Simulation summary

[ωB97X-D3(BJ)] product complex of the gas-phase protolysis Ta((CH3)3CN)(N(CH3)2)3 + (CH3)2NNH2 → Ta(CH3N(CH3)NH)((CH3)3CN)(N(CH3)2)2 + HN(CH3)2, multiplicity: singlet: r_H–N (bond formed during the reaction) = 1.03 Å, H-N Mayer bond order (bond formed by the reaction) = 0.91
[ωB97X-D3(BJ)] product complex of the gas-phase silylation Ta((CH3)3CN)(N(CH3)2)3 + SiH2Cl2 → Ta((CH3)3CN)(N(CH3)2)2(SiHCl2) + HN(CH3)2, multiplicity: singlet: r_H–N (bond formed during the reaction) = 1.02 Å, H-N Mayer bond order (bond formed by the reaction) = 0.93